DFT results

Crystal & System & Theory & Remark & (+1/0) charge transition level above the a-InGaZn$_4$O$_7$ VBM [eV] \\
\hline
O vacancy in the vicinity of the a-InGaZn$_4$O$_7$/a-Al$_2$O$_3$ interface & z = 5.0 Å into a-InGaZn$_4$O$_7$ (z = 0 at interface 2), bonding neighbors: 1 Ga, 3 In, 1 Zn & TASK & one site in one model; a metastable level in HSE06; the glass itself may hold the carrier; the same calculation in HSE06 missed its lab check & 1.55 \\